- amorphous MoO3 slab with a surface OH density of 4.1 per nm², modeling the native oxide on molybdenum, reaction O-H* + RuO4 → O-RuO3(OH)*, A = 1.46 nm² per cell: HSE06-D3(BJ)//r2SCAN+rVV10 (remark: r2SCAN+rVV10 missed its lab check on barriers; from a constrained structure, not a true saddle; one patch of a glass that a learned potential made) barrier height measured from the adsorbed state 1.06 eV, apparent activation energy relative to the separated reactants 0.64 eV
- corundum (alumina), antimony substituting for aluminum (Sb_Al), charge -3, spin 1/2, about C1 symmetry, nucleus: Al with 6 O at 1.82 to 1.99 Å, 4.65 Å from the atom with the most spin: HSE06 hybrid DFT (remark: this charge is never the stable one; the isotropic part lacks core polarization) ²⁷Al isotropic hyperfine coupling constant 31.8 MHz, ²⁷Al anisotropic hyperfine constant b (A∥ = a + 2b) 1.58 MHz
- gas-phase dissociative ionization e⁻ + MoCp2Cl2 → MoCp2Cl⁺ + Cl + 2 e⁻: B2GP-PLYP-D3(BJ)//ωB97X-D3(BJ) (remark: not checked against measurements; a ground state's spin is unsure) 0 K thermochemical limit for the reaction 9.14 eV
- IGZO in P2/m, monoclinic, antisite gallium on the indium sublattice (Ga_In), Ga and Zn ordered in rows, charge 0, on the In site with 6 O at 2.17 to 2.23 Å, atom: Ga with 6 O at 2.01 to 2.12 Å, part of the defect: HSE06 ΔSCF on r2SCAN geometries (remark: such values missed their lab check, which had only other elements) Ga 2p core-level shift relative to the perfect crystal 0.03 eV
- Ru(0001) with 1.0 Cl/nm² on the terrace, etch step *RuO3 + *Cl → RuO3Cl(g) (the Ru is an adatom, and takes Cl from the terrace), surface area of 1.01 nm² per cell: r2SCAN+rVV10 (remark: not checked against measurements; a higher saddle may lie on the way; a lower path may exist; a structure isn't fully relaxed) energy barrier 1.07 eV, reverse activation energy from the adsorbed products 0.44 eV
- low quartz (silica), iridium substituting for silicon (Ir_Si), spin-polarized, total moment 2 μB at charge state +1 and 3 μB at charge state 0, not the lowest-energy structure but a metastable one at charge state +1: DD-r2SCAN (remark: such values missed their lab check) Eem for electron capture at q = +1 (vertical, if radiative) 6.31 eV, optical ionization energy (vertical) for electron detrapping from charge 0 9.00 eV, vertical transition energy for radiative hole capture, initial charge state 0 1.58 eV, vertical photoionization energy for hole emission from charge state +1 4.27 eV
- gas-phase dissociative ionization e⁻ + SiCl2(NEtMe) → SiCl2⁺ + NEtMe + 2 e⁻: PBE0-D3(BJ)//ωB97X-D3(BJ) (remark: not checked against measurements) 0 K thermochemical limit for the reaction 11.76 eV
- Al(CH3)3* dissociation to Al(CH3)2* + CH3* on RuAl(100)-Al: r2SCAN+rVV10//rev-vdW-DF2 (remark: this method puts whole depositions too far uphill) energy of reaction with all species adsorbed separately 0.63 eV
- germanium and titanium co-doped tetragonal-phase Hf0.5Zr0.5O2 (P42/nmc), at 3.12% and 3.12% of cation sites, respectively, fully relaxed, single Hf15Zr15GeTiO64 SQS: r2SCAN+rVV10 CN_eff(Ge) 4.0, average bond distance of Ge to its bonded neighbors 1.789 Å, CN_eff(Hf) 6.4, average bond distance of Hf to its bonded neighbors 2.127 Å, CN_eff(Zr) 6.6, average bond distance of Zr to its bonded neighbors 2.144 Å
- S + Ir system (two neutral atoms in free space), lowest-energy spin-unrestricted solution found: scalar-relativistic CCSD(T) (remark: unlike r2SCAN's) N↑ − N↓ at 1.8 Å separation 1
- beta-palladium hydride, r2SCAN-relaxed structure: HSE06 + Boltzmann transport with a constant mean free path (remark: not checked against measurements; the lattice has imaginary phonons at 295 K in one or more functionals) orbital contribution to the transverse MR ratio (3-axis avg., B·λ = 100 T·nm) 0.033 %, orbital contribution to the transverse MR ratio (3-axis avg., B·λ = 1000 T·nm) 2.7 %, relative resistivity change from orbital motion in a longitudinal magnetic field, averaged over three axes at Bℓ = 100 T nm 0.088 %, relative resistivity change from orbital motion in a longitudinal magnetic field, averaged over three axes at Bℓ = 1000 T nm 7.9 %
- aqueous cleavage of the Si-N bond of Si(SiH3)(NH2)2-NHSiH3 (a cluster model of silicon-rich nitride) by water (helped by H3PO4), 3 extra explicit H2O, [etchant] = 1 M, second alternative to the lowest path found, associative: ωB97M-V/C-PCM//B3LYP-D4 (remark: this method missed its lab check; ωB97M-V's Si-N barriers are far below those from measured etch rates) Δ‡G at 25 °C (greatest increase from the reactants or any preceding local minimum) 76.1 kJ/mol
- gas-phase dissociation HfCl3(dmp) → HfCl2(dmp) + Cl, dmp: 3-dimethylaminopropyl: B2GP-PLYP-D3(BJ)//ωB97X-D3(BJ) (remark: not checked against measurements) BDE at 0 K 5.42 eV
- Al_2 on single-layer WSe2, most favorable adsorption geometry found, cluster unreacted with the surface: r2SCAN+rVV10 (remark: this method missed its lab check) E/atom above the bulk metal 2.33 eV, cohesive energy per atom of the adsorbed cluster, including its bonding to the surface, vs. free atoms (positive = bound) 1.41 eV
- amorphous In-Ga oxide (In:Ga = 3:1), Ga atom (bonded to 5 O; to 4 O without the defect; 3.88 Å from the defect) at an O vacancy (charge +2; the missing O was bonded to 3 In and 1 Ga; nearest metals Ga at 1.9 Å, In at 2.3 Å, In at 2.5 Å, In at 2.5 Å and In at 3.4 Å): LAK on r2SCAN geometries (remark: such values missed their lab check; a learned potential made the glass; includes a lasting rearrangement of the glass) ⁷¹Ga QCC (C_Q) -25.6 MHz
- the gas-phase ion-pair formation e⁻ + HfCl3(NSi2H6) → HfCl3⁻ + NSi2H6⁺ (rearranged) + e⁻: ωB97M-V//ωB97X-D3(BJ) (remark: not checked against measurements) 0 K thermochemical limit for the reaction 9.41 eV